Computed values

Compound  Space group  Case  Method  Remark  Highest phonon wavenumber at q = 0 (without LO–TO splitting) [1/cm]
hexagonal In2GaAlO6  P-6m2, No. 187  -3% isotropic strain within the (0001) plane  PBE  without LO-TO splitting  680
trigonal TiTaC  P3m1, No. 156  -  PBE  without LO-TO splitting  622